## Au4Ti (space group No. 87), (100) face, thickness t = 6.5 Å
r2SCAN meta-GGA results
mean distance to the nearest neighbour: 2.746 Å
distance between the film's outermost nuclei: 5.587 Å
shortest distance between two atoms: 2.729 Å

## TiRh3 (space group P63/mmc), (0001) surface, 10.8 Å film
HSE06 hybrid DFT results
remark: doubtful: it includes the strain energy of another functional's geometry
surface energy: 2.27 J/m²

## AuI2Rb3 (space group No. 139)
PBEsol+D3(BJ) results
calculated widest gap near the Fermi level: 2.996 eV
calculated gap between filled and empty levels: 2.996 eV

## Ag2BeS4Sn (space group No. 82), (100) face, thickness t = 11.3 Å
r2SCAN meta-GGA results
electron affinity: 3.96 eV

## Pb3SSeTe (space group No. 12), (110) face, thickness t = 12.4 Å
HSE06 hybrid DFT results
electron affinity: 3.47 eV

## NiO6Y2Zn (space group No. 148), (11-20) face, thickness t = 10.9 Å
HISS results
calculated smallest direct gap: 2.686 eV

## AlY (space group No. 63), (001) face, thickness t = 4.4 Å
GGA-PBEsol results
mean distance to the nearest neighbour: 2.842 Å
distance between the film's outermost nuclei: 2.174 Å
shortest distance between two atoms: 2.661 Å

## Co2NbGe2 (space group I4/mmm)
HISS+SOC results
volume: 13.3 Å³ per atom